Computed values

r2SCAN meta-GGA predicts that a neutral V interstitial in SrHfV2O8 (P-3m1) (36-atom cell) has a largest shift of a host atom of 0.840 Å.
r2SCAN meta-GGA gives neutral H at an interstitial site in Ti<sub>2</sub>Si<sub>3</sub>C<sub>5</sub> (Imm2, orthorhombic) (50 atoms per supercell) a largest shift of a host atom of 0.121 Å.
r2SCAN meta-GGA gives neutral H at an interstitial site in ordered Hf<sub>0.5</sub>Zr<sub>0.5</sub>GeO<sub>4</sub> (Pm, monoclinic) (24 atoms per supercell) a largest shift of a host atom of 0.227 Å.
DFT (PBEsol) gives neutral B at an interstitial site in scandium monoselenide (P6<sub>3</sub>/mmc, hexagonal) (36 atoms per supercell) a largest shift of a host atom of 0.192 Å.